Simulation summary

| compound | symmetry | system | method | remark | result |
|---|---|---|---|---|---|
| trigonal FePtSbO6 (0001) | P-31c, trigonal | top layer half a layer of Fe, then 3 O | r2SCAN+U | - | filled surface states above valence top 0.46 eV; tensile surface stress averaged over directions -4.3 N/m |
| orthorhombic KPrF4 (001) | Pnma, orthorhombic | top layer K, then F | r2SCAN | - | filled surface states above valence top 0.22 eV; tensile surface stress averaged over directions 0.1 N/m |
| monoclinic Ca2O(SO4) | C2/m, monoclinic | (100) facet, top layer O, then 2 O, S, O, Ca and Ca | r2SCAN | - | filled surface states above valence top 0.13 eV; tensile surface stress averaged over directions -1.3 N/m |
| mullite-type Bi2Ga2Al2O9 (010) | - | top layer Bi (out of BiGa), then 2 O, Ga (out of BiGa) and O | r2SCAN | - | filled surface states above valence top 0.38 eV; tensile surface stress averaged over directions 1.5 N/m |
| monoclinic Ca4O(PO4)2 (001) | P21, monoclinic | top layer half a layer of Ca2O6, then O | r2SCAN | - | filled surface states above valence top 0.18 eV; empty surface states below conduction bottom 0.46 eV; tensile surface stress averaged over directions 0.7 N/m |
| monoclinic CaNb(PO4)2 (001) | C2/m, monoclinic | top layer half a layer of Ca, then O | r2SCAN | - | filled surface states above valence top 0.33 eV; tensile surface stress averaged over directions -0.9 N/m |
| monoclinic Ca2ScRuO6 (010) | P21/c, monoclinic | top layer O, then O and Ca | r2SCAN | - | filled surface states above valence top 0.20 eV; tensile surface stress averaged over directions 0.1 N/m |
| monoclinic BiRuO4 (301) | C2/c, monoclinic | top layer BiRuO4, then BiRuO4 | r2SCAN | - | filled surface states above valence top 0.13 eV; tensile surface stress averaged over directions -0.9 N/m |
| orthorhombic ScWO4 (131) | Cmmm, orthorhombic | top layer O, then O and ScW | r2SCAN+U | - | filled surface states above valence top 0.34 eV; tensile surface stress averaged over directions 0.8 N/m |
| monoclinic (NH4)3Ga2(PO4)3 (110) | C2/c, monoclinic | top layer HO, then HO and N2H2P | r2SCAN | - | filled surface states above valence top 0.13 eV; tensile surface stress averaged over directions 0.8 N/m |
| monoclinic Rb2U2O7 (001) | P21/c, monoclinic | top layer half a layer of O, then O and O | r2SCAN | - | filled surface states above valence top 0.35 eV; empty surface states below conduction bottom 0.51 eV; tensile surface stress averaged over directions 0.6 N/m |
| triclinic C24H28Nd2O26 (110) | P-1, triclinic | top layer O (out of 4 O), then 3 H (out of CH4O), CHO (out of CH4O), 3 O (out of 4 O) and H | r2SCAN+rVV10 | 4f levels left out | filled surface states above valence top 0.24 eV; tensile surface stress averaged over directions 0.2 N/m |
| orthorhombic Li3Sr2NbN4 (010) | Pnnm, orthorhombic | top layer half a layer of N, then half a layer of Sr, half a layer of N and Li2Nb | r2SCAN | - | filled surface states above valence top 0.84 eV; empty surface states below conduction bottom 0.76 eV; tensile surface stress averaged over directions -0.3 N/m |
| trigonal BaCaMgF6 (10-10) | P-31c, trigonal | top layer Mg (out of CaMg), then 2 F, 2 F, Ca (out of CaMg) and 2 F | r2SCAN | - | filled surface states above valence top 0.51 eV; empty surface states below conduction bottom 0.20 eV; tensile surface stress averaged over directions -0.4 N/m |
| monoclinic Fe2O(SO4)2 (110) | C2/m, monoclinic | top layer half a layer of O, then O, S, half a layer of O and Fe | r2SCAN+U | - | filled surface states above valence top 0.44 eV; empty surface states below conduction bottom 0.14 eV; tensile surface stress averaged over directions 0.3 N/m |
| monoclinic BiMnGeO5 (001) | C2/c, monoclinic | top layer half a layer of Mn, then O | r2SCAN+U | - | filled surface states above valence top 0.30 eV; empty surface states below conduction bottom 0.12 eV; tensile surface stress averaged over directions -0.3 N/m |
| scheelite-type BaMoO4 (110) | I41/a, tetragonal | top layer O, then O | r2SCAN | - | filled surface states above valence top 0.47 eV; tensile surface stress averaged over directions 0.7 N/m |
| rhombohedral Ba2CaC6O6N6 (0001) | R-3, rhombohedral | top layer Ba, then C3O3N3 | r2SCAN | - | filled surface states above valence top 0.22 eV; tensile surface stress averaged over directions -1.2 N/m |
| orthorhombic Rb2MoS4 (100) | Pnma, orthorhombic | top layer RbS2, then S, half a layer of Mo and Rb | r2SCAN+rVV10 | - | filled surface states above valence top 0.42 eV; tensile surface stress averaged over directions 0.1 N/m |
| cubic Ba2LuSbO6 (110) | Fm-3m, cubic | top layer 2 O, then Ba2LuSbO2 | r2SCAN | - | filled surface states above valence top 0.67 eV; empty surface states below conduction bottom 1.12 eV; tensile surface stress averaged over directions -0.2 N/m |
| triclinic AlVO4 (001) | P-1, triclinic | top layer 3 O, then Al | r2SCAN | - | filled surface states above valence top 0.13 eV; tensile surface stress averaged over directions -1.1 N/m |
| orthorhombic PN2H (010) | P212121, orthorhombic | top layer N, then H | r2SCAN | - | filled surface states above valence top 0.95 eV; empty surface states below conduction bottom 1.12 eV; tensile surface stress averaged over directions -0.7 N/m |
| cubic HfS2 (110) | Fd-3m, cubic | top layer half a layer of HfS2, then HfS2 | r2SCAN | - | filled surface states above valence top 0.14 eV; tensile surface stress averaged over directions 0.0 N/m |
| monoclinic AgVP2O7 (001) | P21/c, monoclinic | top layer 2 O, then P2O, 2 O and O | r2SCAN+U | - | filled surface states above valence top 0.46 eV; tensile surface stress averaged over directions 0.2 N/m |
| monoclinic MgMnGe2O6 (001) | C2/c, monoclinic | top layer 2 O, then O | r2SCAN+U | - | filled surface states above valence top 0.38 eV; tensile surface stress averaged over directions 1.7 N/m |
| BaMo2O2(P2O7)2 | P21/c | (10-2) surface, ending in O (out of 3 O) over 2 O (out of 3 O) and P | r2SCAN+U | - | filled surface states above valence top 0.60 eV; tensile surface stress averaged over directions -0.3 N/m |
| double perovskite Sr2YRuO6 (010) | - | top layer O, then O and Sr | r2SCAN | - | filled surface states above valence top 0.24 eV; tensile surface stress averaged over directions 0.4 N/m |
| monoclinic Al(OH)2Br·2H2O (010) | C2/c, monoclinic | top layer 2 H, then 2 O | r2SCAN+rVV10 | - | filled surface states above valence top 0.74 eV; tensile surface stress averaged over directions 0.3 N/m |
| Ba2MnSi2O7 | C2/c | (110) surface, ending in O over O and BaSi | r2SCAN+U | - | filled surface states above valence top 0.33 eV; empty surface states below conduction bottom 0.29 eV; tensile surface stress averaged over directions 0.7 N/m |
| Rb3AsO4 | Pnma | (100) surface, ending in O over 2 Rb | r2SCAN | - | filled surface states above valence top 0.54 eV; tensile surface stress averaged over directions 0.3 N/m |
| half-Heusler TaRuSb (110) | - | top layer TaRuSb, then TaRuSb | r2SCAN | - | filled surface states above valence top 0.16 eV; empty surface states below conduction bottom 0.48 eV; tensile surface stress averaged over directions 2.4 N/m |
| trigonal SrRu2O6 (0001) | P-31m, trigonal | top layer half a layer of Sr, then 3 O | r2SCAN | - | filled surface states above valence top 0.15 eV; tensile surface stress averaged over directions -1.0 N/m |